Computed values

We ran r²SCAN molecular dynamics on the recoil ejection of Al from the surface of initially bare Al(111), then modified (added O: 7.3 per nm²) (kick along the outward normal to the Al atom, which has 8 Al-Al and 2 Al-O bonds to the surface and lies 0.70 Å below the highest atom, 0.83 nm² cell at 0 K, one trajectory after a recoil of 7.078 eV) and found that its restoring force F acting on the recoiling Al atom at 7.66 fs is 0.95 eV/Å, its restoring force F acting on the recoiling Al atom at 15.56 fs is 0.82 eV/Å, its restoring force F acting on the recoiling Al atom at 22.34 fs is 1.74 eV/Å, its restoring force F acting on the recoiling Al atom at 31.13 fs is 2.24 eV/Å, its restoring force F acting on the recoiling Al atom at 41.13 fs is 2.14 eV/Å and its restoring force F acting on the recoiling Al atom at 50.77 fs is 1.82 eV/Å.